- hydrogen interstitial near the heterointerface of an amorphous Al2O3 film on amorphous InGa3Zn2O8, 0.6 Å from interface 1 in a-InGa3Zn2O8, bonded to 1 O for q = +1 and to 1 Ga + 1 Zn for q = -1: HSE06 hybrid DFT (remark: one site in one model; one charge is only metastable; its depth differs with its charge; this method missed its lab check; includes rebonding) offset ΔQ of the potential energy minima in the configuration coordinate diagram, +1/-1 23.1 amu^½ Å
- beta-Ga2O3 (C2/m, no. 12), Li–N complex (LiGa–NO), charge 0, at a 6-fold site of Ga and a 3-fold site of O, C1 symmetry, local vibrational mode: the only one, mainly a stretch of O-N: PBEsol at r2SCAN's lattice (remark: its lab check passed, but had no case like this) harmonic frequency 1089 cm-1
- In-Zn-O in the amorphous phase (In:Zn at. ratio 2:1), Zn atom (bonded to 4 O; 3.94 Å from the defect) at an O vacancy holding one H (charge -1; as H on metal; the missing O was bonded to 3 In and 1 Zn; nearest metals Zn at 1.8 Å, In at 1.8 Å, In at 2.2 Å, Zn at 2.9 Å and In at 3.2 Å): LAK on r2SCAN geometries (remark: such values missed their lab check; a learned potential made the glass; it may ionize in a larger cell; metals trap two of the electrons, and in HSE06 such forms are almost never as stable as charge +1) electric quadrupole interaction constant C_Q(⁶⁷Zn) -15.6 MHz
- dissociation of adsorbed CH3CH(CH3)NCHCHNC(CH3)CH3 into adsorbed CH3CH(CH3)NCHCHNC(CH2)CH3 and H on the Ni/Si-terminated NiSi(111) surface: RPBE//rev-vdW-DF2 (remark: the surface itself rearranges) activation energy from the adsorbed reactant 0.78 eV
- CoSi (P213, no. 198), freestanding 1.1 nm thick membrane with (100) surface orientation, made, 20 atomic layers thick, Co/Si termination on both sides, each cut 0.87 Å above the adjacent Co/Si layer, ordered O adsorption on the top side at a coverage of 5.2 atoms/nm²: r2SCAN meta-GGA (remark: this method missed its lab check on elements' work functions; magnetic here, unlike the bulk, perhaps spuriously) average work function of the top and bottom surfaces 4.83 eV
- amorphous InGaZnO4 (cooled at 3 K/ps), Ga atom (with a share of the trapped electrons; neighbours O at 1.82, 1.84 and 1.86 Å; nearest metal Ga at 2.37 Å; 1.73 Å from the defect) at an O vacancy (charge 0; the missing O was bonded to 3 Ga; nearest metals Ga at 1.7 Å, Ga at 1.9 Å, Ga at 2.4 Å, Ga at 2.8 Å and Zn at 3.3 Å): r2SCAN meta-GGA (remark: a learned potential made the glass) change in atomic-sphere s occupancy Δns (same atom, with the defect minus without) 0.06
- tmeda adsorbed on Si-terminated CoSi2(111) precovered with 16.1 Si per nm², 1.12 nm² cell, tmeda: tetramethylethylenediamine: rev-vdW-DF2 net adsorbate charge (Bader partitioning of the electron density) -0.07 e, adsorption-induced work function change -2.20 eV, highest harmonic wavenumber of the adsorbate 3030 cm-1
- In-Zn-O in the amorphous phase (In:Zn at. ratio 1:5), O atom (bonded to 1 In and 3 Zn; 3.41 Å from the defect) at interstitial H (charge -1; as a hydroxyl; nearest metals Zn at 2.3 Å, Zn at 2.4 Å, Zn at 2.4 Å, Zn at 2.5 Å and In at 2.8 Å): LAK on r2SCAN geometries (remark: such values missed their lab check; a learned potential made the glass; it may ionize in a larger cell; metals trap two of the electrons, and in HSE06 such forms are almost never as stable as charge +1) C_Q(¹⁷O) 2.49 MHz
- dissociation of adsorbed AlHF2 into adsorbed AlF2 and H on the Al/Co-terminated CoAl(110) surface: RPBE//rev-vdW-DF2 activation energy from the adsorbed reactant 0.02 eV, transition-state energy referenced to the vapor-phase reactant -2.05 eV
- gaseous Hf(EtCp)(NMe2), name: (dimethylamido)(ethylcyclopentadienyl)hafnium: r2SCAN-D4//ωB97X-D3(BJ) (remark: not checked against measurements) vertical ionization energy 5.99 eV, IE_ad (rearranged cation structure) 4.92 eV, vertical EA 0.32 eV, EA (adiabatic) 0.37 eV, E(neutral) − E(anion) at the anion's equilibrium geometry 0.36 eV
- GaN (P63mc, no. 186), ordered alloy formed by replacing 1 out of every 4 Ga atoms with Al, WZ structure, P3m1 Ga3AlN4 cell, charge state q = 0, Al substituted on whole (0001) planes, tension ∥ [0001], other σij = 0: r2SCAN meta-GGA smallest gallium–nitrogen separation at maximum stress between atoms that were neighbours at zero strain 1.95 Å, max. Ga-N interatomic distance at max. stress (zero-strain neighbor list) 2.27 Å, smallest aluminum–nitrogen separation at maximum stress between atoms that were neighbours at zero strain 1.91 Å, max. Al-N interatomic distance at max. stress (zero-strain neighbor list) 2.14 Å
- Ia-3 In2O3 containing 1.9×10²¹ Ge atoms/cm³ in place of 6.25% of the In atoms, dopants: neutral and periodic, site neighbors: 6 O, lattice: undoped r2SCAN, site symmetry: -3, SOC: off: HSE06 on r2SCAN geometries (remark: this method missed its lab check; another form is close in energy, and other methods may prefer it) calculated energy gap change due to doping, between the band edges of host character -0.318 eV
- the gas-phase ion-pair formation e⁻ + InMe2(OiPr) → InMe(OiPr)⁺ + CH3⁻ + e⁻: ωB97M-V//ωB97X-D3(BJ) (remark: not checked against measurements) 0 K thermochemical threshold energy 8.97 eV
- amorphous In-Ga-Zn oxide (In:Ga:Zn = 4:2:3), O atom (bonded to 4 Zn; 3.61 Å from the defect) at an O vacancy (charge 0; the missing O was bonded to 1 In, 1 Ga and 2 Zn; nearest metals Ga at 1.7 Å, Zn at 1.9 Å, Zn at 2.0 Å, In at 2.9 Å and Ga at 3.2 Å): r2SCAN meta-GGA (remark: such values missed their lab check; a learned potential made the glass) C_Q(¹⁷O) -1.59 MHz, electric field gradient asymmetry parameter 0.57
- interfacial P at coincident Ru(0001)/3C-SiC(111) (Si-terminated), one solute atom per 0.76 nm², with SiC strained 1.4% and 1.4% to fit a 4:3 surface-cell match at 30° rotation: DFT (PBEsol) (remark: the same calculation in r2SCAN missed its lab check; an idealized interface, with no sites tried inside the SiC) ΔW_sep per solute atom (Rice-Wang), solute on the Ru fracture surface, negative for embrittlement -1.65 eV
- a-SiO2 (4.1 OH/nm²), HfCl4 adsorbed on a full inhibitor layer of (dimethylamino)trimethylsilane (bound by SiMe3(NMe2) + H* → SiC3H9* + C2H7N; 2.8 per nm²), less one molecule per cell,, 1.45 nm² supercell: HSE06-D3(BJ)//r2SCAN+rVV10 (remark: not checked against measurements; one patch of a glass that a learned potential made; the slab has a lower form) energy of molecular adsorption, with negative values meaning bound -0.96 eV
- amorphous In-Ga-Zn oxide (In:Ga:Zn = 1:3:6), Zn atom (neighbours O at 1.88, 1.94 and 2.04 Å; nearest metal Ga at 3.00 Å; 1.89 Å from the defect) with the most spin in its sphere at an O vacancy (charge +1; the missing O was bonded to 4 Zn; nearest metals Zn at 1.9 Å, Zn at 2.0 Å, Zn at 2.3 Å, Zn at 2.5 Å and Zn at 2.6 Å): HSE06 on r2SCAN geometries (remark: not checked against measurements; a learned potential made the glass; it may ionize in a larger cell; the isotropic part lacks core polarization; this form is never the stable one in HSE06) isotropic ⁶⁷Zn hyperfine coupling constant 182 MHz, principal value of A(⁶⁷Zn) with the smallest magnitude 173 MHz, ⁶⁷Zn hyperfine coupling Ayy (intermediate-magnitude principal value) 178 MHz, ⁶⁷Zn hyperfine coupling Azz (largest-magnitude principal value) 196 MHz
- β-Si3N4(0001) with 6.0 Si-H and 6.0 NH per nm², reaction Si-H* + aniline → Si-NHPh* + H2, 1.50 nm² cell: rev-vdW-DF2//r2SCAN+rVV10 (remark: not checked against measurements) reaction energy to the adsorbed products, relative to the separated reactants -0.68 eV, ΔE, separated reactants → separated products -0.59 eV, energy required to desorb the gaseous product 0.09 eV
- ring-opening step cyclo[CH(O)CHCHCHCH]* -> CHCHCHCHCHO* on the Cu(111) surface: optB88-vdW//rev-vdW-DF2 (remark: the same calculation in rev-vdW-DF2 missed its lab check) activation energy from the adsorbed reactant 0.78 eV
- V_O + 2 H near the m-HfO2(001)/a-SiO2 interface, 1.5 Å from interface 1 in m-HfO2: r2SCAN meta-GGA (remark: one site in one model; a metastable level in HSE06; the same calculation in HSE06 missed its lab check) CTL (+2/+1) relative to the m-HfO2 VBM 3.89 eV, CTL (+1/0) relative to the m-HfO2 VBM 1.97 eV
- HfO2/SiO2 on Si0.5Ge0.5(001) strained to Si, Ge atom (bonded to 4 Ge at 2.39 to 2.44 Å; 3.3 Å into the Si0.5Ge0.5 from the Si0.5Ge0.5/SiO2 interface at the channel's upper face) in a stack: HSE06 ΔSCF (remark: atoms' shifts narrowly missed their lab check; one small model of the interface; the alloy is an ordered stand-in) Ge 2p binding energy shift relative to the average inside the Si0.5Ge0.5 layer -0.05 eV
- gas-phase reaction IrCp(C2Me2)(CO) → IrCp(CO) + butyne, C2Me2: 2-butyne, butyne: 2-butyne: PBE0-D3(BJ) initial-state Ir-C bond length for the ligand that is lost 2.094 Å, total Mayer-Wiberg bond order to the leaving ligand 1.09, Σq_Bader over the atoms of the leaving ligand, reactant state -0.13 e, electronic bond dissociation energy without fragment relaxation 348 kJ/mol
- initially unmodified, bare monoclinic HfO2(-111) in which 5.3 O per square nanometre have each given way to 2 Cl, removal of one surface atom as HfCl4(g), 1.31 nm² surface cell: rev-vdW-DF2//r2SCAN+rVV10 (remark: not checked against measurements; a rebuilt layer, which a real surface needn't reach; an upper bound) energy required for removal at the least strongly held site found, any ligands being taken from the surface 1.02 eV
- gas-phase reaction SnH2(NMe2)2 → SnH2(NMe2) + NMe2: ωB97M-V//PBE0-D3(BJ) (remark: not checked against measurements) BDE at 298 K 242.6 kJ/mol, Gibbs free energy of reaction at 298 K and 1 bar 185 kJ/mol, Gibbs free energy of reaction at 500 K and 1 bar 144 kJ/mol, Gibbs free energy of reaction at 700 K and 1 bar 104 kJ/mol